Simulation summary

tetragonal Ga4PAs2Sb [I-4], -3% axial strain in the [110] direction / r2SCAN+rVV10+SOC / calculated smallest direct gap: 0.597 eV
rhombohedral Al4BAs3Sb2 [R3m] / MS-PBEl / calculated band gap: 0.00 eV
RbNaAuBi [Ama2] / r2SCAN+D3(BJ)-ATM / lowest optical phonon at the zone centre (negative if imaginary): 27.65 cm⁻¹
orthorhombic NaMg2InSe2S2 [Fmm2] / r2SCAN+D3(BJ) (remark: doubtful: it includes the strain energy of another functional's geometry) / energy of formation: -1.30 eV/atom
hexagonal Mg2LaZn3 [P6/mmm] / DFT-PBEsol / volume: 19.8 Å³/atom
trigonal NaBaLaBr6 [P3] / DFT-HSE06 / lattice constant a: 8.185 Å / lattice constant c: 4.802 Å / density: 4.641 g/cm³ / mean distance to the nearest neighbour: 3.120 Å
trigonal CdZn2Se2Te [P3m1] / PET-OMat-S+D3(BJ) (machine-learned potential) / bulk modulus: 50 GPa
rhombohedral NaCoF6 [R-3], with the lattice vectors of NaIrF6 / CHGNet 0.3.0 (machine-learned potential) (remark: without LO-TO splitting) / top optical phonon: 512 cm-1